crystal; symmetry; system; functional; remark; room-temperature resistivity [uOhm cm]
hexagonal intermetallic MoRh5; P-62m; using the MoPd5 cell parameters; r2SCAN; -; 23.5
tetragonal intermetallic ZrWIr6; P4/mmm; using the TaWIr6 cell parameters; r2SCAN; -; 8.2
cubic intermetallic Ir7Ga; Fm-3m; -; PBEsol; -; 9.3
trigonal Ta4WC2N3; P3m1; -; r2SCAN; -; 26.3
rhombohedral intermetallic LaCuAuAg; R3m; -; r2SCAN; -; 30.8
monoclinic Ta2V2CN3; Pm; -; PBEsol; -; 28.1
hexagonal intermetallic NbAu3; P63/mmc; -; PBEsol; -; 72.5
tetragonal intermetallic ScZrRu2; P4/mmm; -; PBEsol; -; 3.7
tetragonal lanthanum yttrium tin oxide (La2Y2Sn2O); I4/mmm; -; PBEsol; -; 109.5
cubic intermetallic Zr6AuGa; Pm-3; -; PBEsol; -; 45.1
TaVCN; Imm2; -; PBEsol; -; 40.6
tetragonal barium aluminum platinum silicide (BaAl2PtSi); I4mm; -; PBEsol; -; 24.8
tetragonal intermetallic Pd2CuIn; I4/mmm; -; PBEsol; -; 3.4
tetragonal intermetallic Ti4CuGa; I422; -; r2SCAN; doubtful; 127.7
tetragonal intermetallic Zr2MgIn; I4/mmm; -; r2SCAN; -; 32.7
ZrTiGe; P4/nmm; -; PBEsol; -; 34.8